Simulation summary

Crystal; System; Theory; Remark; Vertical level above valence band of 4H-SiC (charge +1 to 0) [eV]; Relaxation energy after the vertical transition (charge +1 to 0) [eV]; Mass-weighted displacement ΔQ between the charge states (+1/0) [amu^½ Å]
an O vacancy near the interface of nitrided SiO2 on the polar faces of 4H-SiC; 5.4 Å into the amorphous SiO2 from interface 2, the C face, (000-1), of 4H-SiC against nitrided SiO2, at a site bonded to 2 Si; DFT-HSE06; "one site in one model; a metastable level; a lower state of another sort isn't counted; this method missed its lab check; includes rebonding"; 3.64; 3.18; 7.9